Simulation summary

With harmonic transition-state theory on rev-vdW-DF2, we obtain for the reaction Co(CH3N(CH2)CH2CH2N(CH3)CH3)Cl2* → CoCl2* + CH3N(CH2)CH2CH2N(CH3)CH3* on Al/Co-terminated CoAl(110) (remark: this method missed its lab check on barriers; the barrier may be too low, as DFT didn't follow the whole path) a log10(kf/s⁻¹) at 200 °C of 5.6, a log10(kf/s⁻¹) at 300 °C of 6.9, a log10(kf/s⁻¹) at 400 °C of 7.9 and a log10 of the site-normalized backward rate constant in s⁻¹ at unit coverages, 300 °C of 4.3.

With r2SCAN+rVV10, we obtain for the reaction O-SiH3* + H → O-SiH2* + H2 (hydrogen abstraction by a radical; following O-H* + SiH3(NiPr2) → O-SiH3* + HNiPr2; the grafted Si is bonded to one O of the surface) on α-cristobalite SiO2(101) with 4.9 single silanols per nm² (1.63 nm² cell) an ε_HOMO of the product slab relative to the vacuum level after removal of any volatile product of -5.64 eV, a lowest unoccupied eigenvalue of the final-state slab (E_vac = 0, any gas-phase product removed) of -3.16 eV and a post-step minus pre-step surface dipole moment per cell (outward positive, any released gas excluded) of -0.03 e Å.

Calculations on a C atom (bonded to O and 2 C, and to Ru of the surface; one of 2 alike) of intact adsorbed hexafluoroacetylacetone (enol) on bare RuAl(110) (coverage 1.00 per nm²) with r2SCAN on r2SCAN+rVV10 geometries yield a ground-state Bader charge of C of 0.42 e, a Bader charge on C in the core-hole state, including the charge of the hole of -0.55 e, a gain in QTAIM electron population of the adsorbate due to the core hole (exaggerates the charge transfer) of 0.78 and an initial-state C 1s CLS range over like atoms (max − min) of 0.20 eV.

Calculations on the reaction HfCl4 → HfCl3* + Cl* at a full inhibitor layer of acetylacetone (enol) (bound by Hacac → C5H7O2* + ½ H2; 3.4 per nm²) on bare TiN(100) (1.78 nm² cell, gas at 10 Pa) with transition-state theory on rev-vdW-DF2//r2SCAN+rVV10 (remark: not checked against measurements; from a constrained structure, not a true saddle; the product can fall back, so it assumes a further step that takes 1 s; with estimated vibrations) yield a log₁₀ of the net reaction rate per surface site (s⁻¹) at 150 °C, side reactions ignored of -18.7, a log₁₀ of the net reaction rate per surface site (s⁻¹) at 250 °C, side reactions ignored of -17.6 and a log₁₀ of the net reaction rate per surface site (s⁻¹) at 350 °C, side reactions ignored of -16.9.

Calculations on the reaction H(g) + Cl* → HCl(g) (abstraction by a radical) at a surface C atom on diamond (111) (H-terminated apart from the reacting site) (neighbouring C atom carrying H, lateral cell area 0.88 nm²) with HSE06-D3(BJ)//r2SCAN+rVV10 (remark: r2SCAN+rVV10 missed its lab check on barriers; no saddle was found) yield an overall barrier height, largest energy difference between any state and a later, higher one, counting desorption of 0.19 eV.

With HSE06 (relaxed in HSE06), we obtain for interstitial hydrogen in amorphous indium zinc oxide (In:Zn = 1:2) (number of atoms: 156, sample index: 6, Fermi level: CBM, reference: ½H2) (remark: a learned potential made the glass; the activation energy is too high, to judge by measurements) a sum of the lowest formation energy and the long-range migration barrier, charge +1 of 0.21 eV.

With RPBE//r2SCAN+rVV10, we obtain for the reaction SiH2(g) + Cl* → SiH2Cl* (insertion in a surface bond) at a surface Si atom on chlorine-passivated silicon (111) surface (A = 1.15 nm² per surface cell) (remark: not checked against measurements; a structure isn't fully relaxed; other bonds change too) an E_ads before reaction (negative = bound) of 0.08 eV.

With optB88-vdW//rev-vdW-DF2, we obtain for the reaction SiCl3I* → SiCl3* + I* on Si-terminated hexagonal MoSi2(10-11) (remark: not checked against measurements; the surface itself rearranges) a reaction energy with each species adsorbed separately of -1.04 eV.

Calculations on a Zn atom (bonded to 4 O; to 5 O without the defect; 2.55 Å from the defect) at an O vacancy (charge +2; the missing O was bonded to 2 Ga and 2 Zn; nearest metals Zn at 2.4 Å, Ga at 2.4 Å, Zn at 2.5 Å, Ga at 3.0 Å and Zn at 3.1 Å) in amorphous In-Ga-Zn oxide (In:Ga:Zn = 1:3:6) with r²SCAN (remark: not checked against measurements; a learned potential made the glass; without the cell's charged background, about 0.2 eV higher per unit of positive charge; with the core hole its sign may differ) yield an initial-state Zn 1s core-level shift (CLS) from the mean Zn binding energy in the defect-free film of -0.11 eV and an initial-state Zn 1s core-level binding energy shift relative to the same atom in the defect-free structure of 0.24 eV.

With rev-vdW-DF2//r2SCAN+rVV10, we obtain for AlMe2Cl adsorbed on fluorinated anatase TiO2(001), with 4.7 terminal F per nm² (undissociated, 0.78 molecules/nm²) (remark: not checked against measurements; the real surface's reconstruction is left out) an E_ads (vs. ½ [AlMe2Cl]2) of -0.72 eV.

Calculations on interstitial N at the coincidence interface of tetragonal MoSi2(110) with bcc Ta(110) (1.06 nm² of interface per solute atom, supercell with 3:7 surface cells, rotation angle 24.7°, in-plane strains in Ta of 1.4% and -3.1%) with r²SCAN (remark: this method missed its lab check; an idealized interface, with no sites tried inside the Ta; the conductor would break within itself first) yield a Δ(2γ_int) per solute atom in the Rice-Wang model, solute on the MoSi2 fracture surface (negative = embrittling) of 0.74 eV and a solute-induced change in the work of separation per unit area, with the solute left on the MoSi2 fracture surface of 0.11 J/m².

With transition-state theory on RPBE with PBEsol's prefactor, we obtain for a single Cu adatom at a close-packed step of Ta(110) (remark: the same calculation in r2SCAN+rVV10 missed its lab check on barriers) a rate constant k(25 °C) per path for terrace hops of 1.4e+07 s⁻¹, a rate constant k(100 °C) per path for terrace hops of 1.4e+08 s⁻¹, a rate constant k(250 °C) per path for terrace hops of 1.9e+09 s⁻¹ and a rate constant k(400 °C) per path for terrace hops of 8.2e+09 s⁻¹.

With r2SCAN+rVV10, we obtain for wurtzite AlN co-doped with Ca (16.7% of cation sites) and Zr (16.7% of cation sites) ((0001) film, in-plane biaxial strain -3%, a single quasi-random Al32Ca8Zr8N48 configuration) (remark: not checked against measurements) a piezoelectrically stiffened longitudinal sound velocity along the c axis of 8.83 km/s.

With transition-state theory on rev-vdW-DF2//r2SCAN+rVV10, we obtain for the reaction Hf(NEtMe)4 → C12H31HfN4* + H* (by C-H scission; Hf(NEtMe)4 = tetrakis(ethylmethylamido)hafnium) at a full inhibitor layer of butanal (bound by butanal → C4H7O* + ½ H2; 3.8 per nm²), less one molecule per cell, on pristine Ru(0001) (1.57 nm² supercell, gas pressure 10 Pa) (remark: not checked against measurements; assumes that the H is carried off; the inhibitors move aside, over an unknown barrier; with estimated vibrations) a log₁₀ of the net reaction rate per surface site (s⁻¹) at 150 °C, side reactions ignored of -5.0, a log₁₀ of the net reaction rate per surface site (s⁻¹) at 250 °C, side reactions ignored of -5.4 and a log₁₀ of the net reaction rate per surface site (s⁻¹) at 350 °C, side reactions ignored of -5.6.

With rev-vdW-DF2 in Quantum ESPRESSO on VASP's geometries, we obtain for a parallel bilayer of SnS2 on H-MoTe2 in AbA BcA stacking (site order bottom to top, uppercase = anion, coherently strained layers) (remark: not checked against measurements) a ΔV (top vacuum − bottom vacuum) of -315.2 mV.

Calculations on gaseous TiF2 (name: titanium difluoride) with ωB97X-D3(BJ) yield a Hirshfeld charge on Ti of 0.61 e, a Hirshfeld charge q(F) per atom of -0.30 e, a Hirshfeld spin population ρ_spin(Ti) of 1.98 and a Hirshfeld spin population per F atom of 0.01.